At the r²SCAN on HSE06 geometries level, Ir on Ti's site in rutile TiO2 (P42/mnm) (charge +1, spin 1, about D2h symmetry) shows a sum of Ir atomic spin populations of 1.07 electrons, a sum of O atomic spin populations of 0.90 electrons and a sum of Ti atomic spin populations of 0.03 electrons.

At the r²SCAN level, a Zn atom (bonded to 4 O; 3.55 Å from the defect) at an O vacancy with one H 2.6 Å away (charge -1; as H on metal; the missing O was bonded to 2 In and 2 Zn; the metals nearest to the vacant site are In at 1.6 Å, In at 2.0 Å, Zn at 2.2 Å, Zn at 2.3 Å and Ga at 3.4 Å) in low-density amorphous InGaZnO4 (5.24 g/cm³) (remark: such values missed their lab check; a learned potential made the glass; metals trap two of the electrons, and in HSE06 such forms are almost never as stable as charge +1) shows an electric quadrupole interaction constant C_Q(⁶⁷Zn) of -37.6 MHz and an electric-field-gradient (EFG) asymmetry η of 0.33.

At the PBEsol level, interstitial F in a TiN(001)/m-HfO2(010)/TiN(001) stack with an excess of 7.5 O per nm² (embedded 2.4 Å in the electrode at interface 1, 9.4×10¹³ cm⁻²) (remark: one site in one model; the defect moves or rebonds away from this site; includes a wider rearrangement of the stack; only its sign was checked against measurements) shows a change in electron barrier height, ΔΦ_B,n (positive = higher EWF) of 0.02 eV.

At the HISS level, O vacancy decorated with 2 F atoms near the amorphous HfO2/amorphous InGaZnO4 interface (5.7 Å into the a-HfO2 from interface 1) (remark: one site in one model; includes a wider rearrangement of the stack; involves a charge at which the stack's own anions bond to each other; the same calculation in HSE06 missed its lab check) shows an ε(+2/0) − E_VBM, a-InGaZnO4 of 1.77 eV.

According to rev-vdW-DF2//r²SCAN+rVV10, the reaction NH2(surface) + HBr(g) → Br(surface) + NH3(g) on partially Br-exchanged GaN(10-10) (6.1 NH2 per nm² replaced by Br), originally with one NH2 on each top Ga and one H on each top N (0.99 nm² supercell) (remark: not checked against measurements) has a mean reaction energy between zero coverage and this coverage of -0.82 eV and an avg. reaction energy, initial coverage 4.1 nm⁻², final coverage as stated of -0.43 eV.

According to RPBE//rev-vdW-DF2, the reaction Mo(CH2CHCH2)Cp(CO)2* → Mo(CH2CCH2)Cp(CO)2* + H* on Mo(321) (remark: an adsorbate's ring lies on the surface, and has nearly left its metal; the barrier may be too low, as DFT didn't follow the whole path; the barrier may be far too high, as the path may not begin at the reactant's lowest pose) has a forward activation barrier from the adsorbed reactant of 0.04 eV.

At the transition-state theory with Eckart tunneling on ωB97M-V//ωB97X-D3(BJ) level, the gas-phase ligand exchange SnH2(CH3)2 + AlH3 → SnH3(CH3) + AlH2(CH3) (remark: not checked against measurements) shows a log10(k_∞/cm³ molecule⁻¹ s⁻¹) at 100 °C of -19.2, a log10(k_∞/cm³ molecule⁻¹ s⁻¹) at 200 °C of -18.1, a log10(k_∞/cm³ molecule⁻¹ s⁻¹) at 300 °C of -17.3 and a log10(k_∞/cm³ molecule⁻¹ s⁻¹) at 400 °C of -16.7.

At the r²SCAN+rVV10 level, the etch step (*Si)3Si• + C2F6(g) → (*Si)3SiF + CF3(CF2)(g) (the dangling bond taking F from C2F6) on (111) surface of silicon with every outermost atom terminated by a single hydrogen atom (cell area 1.15 nm²) shows a length of the new silicon–fluorine bond in the reaction product of 1.62 Å.

According to ωB97X-D3(BJ), the product complex of the gas-phase ligand exchange Ti(N(CH3)2)3Cp + AlCl3 → Ti(N(CH3)2)3Cl + AlCpCl2 (S = 0) has an Al–C separation for the bond created by the reaction of 1.99 Å and a Mayer bond order for the aluminum–carbon bond established in the course of the reaction of 1.21.

According to r²SCAN, the As PKA in ordered In0.5Ga0.5As (CuAu-type ordered zinc blende, 2 Ga + 2 In nearest neighbours, 144-atom supercell, 0 K, PKA along [-1 0.89 0.53], 12° from the nearest bond, impact parameter 0.5 Å to the Ga atom 2.4 Å ahead along the path, single trajectory at E_PKA = 10.9 eV) (remark: not checked against measurements) has a max. PE over trajectory frames (perfect lattice taken as zero) of 8.42 eV.

According to r²SCAN+rVV10 + SOC, a vacancy of Sn beside an adatom of H in free-standing monolayer 1T-SnS2 (remark: the same atoms are lower as another defect; such values missed their lab check) has a (+2/+1) level relative to the valence band maximum of -0.69 eV, a (+2/+1) level's depth below the conduction band minimum of 2.65 eV and a position of the +2/+1 defect transition level relative to E_vac of -7.80 eV.

According to PBEsol ΔSCF on r²SCAN+rVV10 geometries, an O atom (in C4H10AlO; bonded to C and Al; accepting an H bond from O) of the adsorbed product of the step O-AlEt2* + H2O2 → O-AlEt(OEt)* + H2O (earlier: AlEt3 monomer binds at O-H and loses Et as C2H6) on hydroxylated α-Al2O3(0001) slab carrying 15.3 bridging OH groups per square nanometer of surface (coverage 0.73 × 10¹⁴ cm⁻²) (remark: its lab check passed, but had no case like this; the product may have lower forms) has a binding energy E_b of the oxygen 1s level with respect to the vacuum level of the surface without adsorbates (calibrated to one measured line) of 535.35 eV and a ΔE_B(O 1s) relative to the substrate line of 1.01 eV.

According to r²SCAN+rVV10, the reaction Al* + 3 F* + HCOOH(g) → Al vacancy + AlF2(HCOO)(g) + HF(g) at a top Al atom (originally bonded to 5 F) on α-AlF3, (11-20) surface (1.39 nm² supercell) (remark: this method missed its lab check on which materials etch) has an overall reaction energy, normalised to the number of atoms removed of 3.92 eV.

According to rev-vdW-DF2, the band of the O-H stretch of weakly hydrogen-bonded OH bonded to two Hf (one mode per cell) at the reacting site after the step O-H* + SiMe3(NMe2) → O-SiMe3* + HNMe2 on a-HfO2 (6.7 OH/nm²) (1.2 nm² surface cell) (remark: one small patch, and a learned potential made the glass; the product may have lower forms) has a mean internuclear distance r of the bonds taking part in the stretch of 0.971 Å.

According to HSE06 on r²SCAN geometries, an O atom (bonded to 1 Ga and 2 Zn; 3.36 Å from the defect) at an O vacancy holding one H (charge -1; as H on metal; the missing O was bonded to 3 Ga and 1 Zn; nearest metals Ga at 1.6 Å, Ga at 1.7 Å, Ga at 2.3 Å, Zn at 2.6 Å and Ga at 3.4 Å) in non-crystalline Ga-Zn oxide of metal composition Ga:Zn = 5:1 (remark: such values missed their lab check; a learned potential made the glass; metals trap two of the electrons) has a C_Q(¹⁷O) of 5.24 MHz.

According to PBEsol ΔSCF on r²SCAN+rVV10 geometries, an N atom (in C2H6N; bonded to 2 C, and to 2 Rh of the surface) of the adsorbed product of the step SiMe3* → SiMe2* + Me* (earlier: SiMe3(NMe2) dissociates at its bond to NMe2) on bare Rh(111) slab (coverage 1.01 × 10¹⁴ cm⁻²) (remark: its lab check passed, but had no case like this; the product may have lower forms) has a N 1s core-level binding energy (CLBE, Fermi-level reference, aligned to one measured peak) of 398.64 eV.

According to RPBE, an adsorbed Bi monomer at a type-B step (triangular microfacet) on Au(111) (remark: the same calculation in r2SCAN+rVV10 missed its lab check on barriers) has an E_a for hopping on the upper terrace of 0.086 eV, a hopping activation energy along the base of the step of 0.352 eV, a hopping barrier for interlayer transport down the step, measured from the upper-edge site of 0.576 eV, an excess energy of the hop-down transition state over the terrace-hop transition state of 0.337 eV, an energy barrier for an adatom at the upper step edge to descend by exchange with a step-edge atom of 0.186 eV and a Schwoebel barrier for exchange at the step edge (descent saddle less terrace saddle) of -0.053 eV.

At the r²SCAN level, an O atom (bonded to 1 Ga and 2 Zn; to 2 Ga and 1 Zn without the defect; 3.76 Å from the defect) at interstitial H (charge +1; as a hydroxyl; nearest metals Ga at 2.4 Å, Zn at 2.6 Å, Zn at 2.9 Å, Ga at 3.2 Å and Zn at 3.2 Å) in non-crystalline Ga-Zn oxide of metal composition Ga:Zn = 1:1 (remark: such values missed their lab check; a learned potential made the glass; includes a lasting rearrangement of the glass) shows a C_Q(¹⁷O) of 4.80 MHz and an electric-field-gradient (EFG) asymmetry η of 0.56.

At the r²SCAN on r²SCAN+rVV10 geometries level, 2H-MoTe2 (P63/mmc) with V on 2% of the Mo sites (2.6×10²⁰ cm⁻³) (bulk layered crystal, periodic array of neutral dopants, at the undoped r2SCAN+rVV10 lattice, no spin-orbit coupling) (remark: not checked against measurements) shows a calculated undoped host band gap of 0.879 eV.

At the harmonic transition-state theory on RPBE//rev-vdW-DF2 level, SiH2Cl2(a) → SiH2Cl(a) + Cl(a) on Si-terminated t-WSi2(112) predosed to a coverage of 18.5 W atoms/nm² (supercell area of 1.24 nm²) (remark: an adsorbed state may be short-lived; the layer is metastable; only an estimate, as no saddle converged; further bonds break past the saddle) shows a log10 of the reverse rate constant in s⁻¹ at 300 °C, per site at unit coverages of 1.0.

At the r²SCAN+rVV10 level, a short-circuited MIM structure (insulator: wurtzite AlN(0001), electrodes: WSi2(110)) (8 cation planes thick, tetragonal WSi2 strained to fit the film, abrupt single-domain model, polarized from bottom to top, with one N vacancy in the outermost layer at the top interface, one per 75 Å², neutral cell, planes counted from the interface that the polarization points away from) (remark: not checked against measurements; an electrode reconstructed) shows an out-of-plane polar cation–anion displacement in cation layer 7 of 0.59 Å and an out-of-plane polar cation–anion displacement in cation layer 8 of 0.64 Å.

At the HSE06 level, an Al–N defect pair (Al_Zr–N_O) in m-zirconia (charge +3, spin 1/2, on the O site with 3 Zr at a mean 2.09 Å, about C1 symmetry, nucleus: Al with 4 O at 1.81 to 1.89 Å and 1 N at 1.92 Å, part of the defect, 1.92 Å from the atom with the most spin) (remark: the isotropic part lacks core polarization) shows a principal ²⁷Al hyperfine coupling of smallest magnitude of 13.6 MHz, an intermediate-magnitude principal component of A(²⁷Al) of 14.3 MHz and a principal ²⁷Al hyperfine coupling of largest magnitude of 25.9 MHz.

According to LAK on r²SCAN geometries, a Zn atom (bonded to 5 O at 1.96 to 2.26 Å) in amorphous In-Ga-Zn-O (In:Ga:Zn = 5:1:6) (non-defective cell, melt-quench realization 5) (remark: such values missed their lab check; a learned potential made the glass) has an electric quadrupole interaction constant C_Q(⁶⁷Zn) of -22.7 MHz.

At the harmonic transition-state theory on rev-vdW-DF2 level, the reaction Ni(iPr-amd)* → Ni(CH3CH(CH2)NC(CH3)NCH(CH3)CH3)* + H* on Ni/Si-terminated NiSi(010) (axes b < a < c) (iPr-amd: N,N'-diisopropylacetamidinate) (remark: this method missed its lab check on barriers; the barrier may be too low, as DFT didn't follow the whole path) shows a log10(k_f/s⁻¹) at 200 °C of 0.1, a log10(k_f/s⁻¹) at 300 °C of 2.1, a log10(k_f/s⁻¹) at 400 °C of 3.6 and a log10 of the reverse rate constant in s⁻¹ at 300 °C, per site at unit coverages of -2.7.